When α-Si3N4 (under biaxial strain of +1% in the (0001) plane) is calculated with PET-OMat-S (machine-learned potential), the strain energy per atom is 2.920 meV per atom and the ⟨σ_∥⟩ (tension positive) is 4.452 GPa.
We ran SevenNet-l3i5 (machine-learned potential) on post-perovskite CaIrO3 (under biaxial strain of +1.6% in the (001) plane) and found that its strain energy per atom is 5.543 meV per atom and its ⟨σ_∥⟩ (tension positive) is 4.656 GPa.